Compound; System; Functional; Remark; Result
a free-standing (111) film of 5 cation layers cut from non-polar orthorhombic (Pbcn) Hf0.5Zr0.5O2; indexed on a 4.9 × 5.7 × 5.2 Å cell, Hf and Zr in alternate planes, with 2 H2O taken up on each face per 48 Å² cell; PBEsol on r²SCAN+rVV10 geometries; the same calculation in r2SCAN+rVV10 missed its lab check; "surface energy (mean of both faces, relative to the crystal and free H2O at 0 K) 0.15 J/m2; energy change from the bare film (per H2O taken up, negative if favorable) -1.734 eV"
unsupported 6-cation-layer (100) slab cleaved from ferroelectric o-HfO2 (Pca21); polar axis ∥ c, surface O-to-Cl exchange (2 Cl per O) at a coverage of 1 exchanged O per 25 Å² on each face; r²SCAN on r²SCAN+rVV10 geometries; not checked against measurements; "surface energy (mean of both faces, relative to the crystal and free HCl and H2O at 0 K) 1.19 J/m2; energy relative to the bulk monoclinic (P21/c) phase and free HCl and H2O at 0 K 374.9 meV per cation; energy of the crystal that it was cut from relative to the bulk monoclinic (P21/c) phase 61.7 meV per cation; energy change from the bare film (per O replaced by 2 Cl, taking up HCl and giving off H2O, negative if favorable) -0.804 eV; magnitude of the difference between its faces' vacuum levels 0.00 eV"